{"compound": "rhombohedral Cd2Mg3S2Te3", "space_group": "R3m, rhombohedral", "method": "PBEsol", "remark": "doubtful", "mean electronic relative permittivity": 6.157, "long-wavelength refractive index (mean over directions)": 2.481}